Formula & Space group & Case & Theory & κ$_{lat}$ [W m-1 K-1] & Phonon thermal conductivity of the isotopically pure crystal [W m-1 K-1] & κ$_{lat}$ (grain size 100 nm) [W m-1 K-1] & Phononic thermal diffusivity [mm²/s] & C$_V$ [MJ/(m³ K)] & Heat-capacity-weighted anharmonic linewidth (% of frequency) \\
\hline
ZnIn$_2$Te$_2$S$_2$ & P1 & T = 300 K & r²SCAN+rVV10 & 5.4 & 5.5 & 2.6 & 3.9 & 1.37 & 1.7 \\